DFT results

| compound | space group | theory | remark | mixing enthalpy with respect to P-4m2 BeMgSe2 and P-4m2 BeCdSe2 [meV/atom] |
|---|---|---|---|---|
| Cd2MgBe3Se6 | No. 5 | HSE06 | doubtful: it includes the strain energy of another functional's geometry | -0.740 |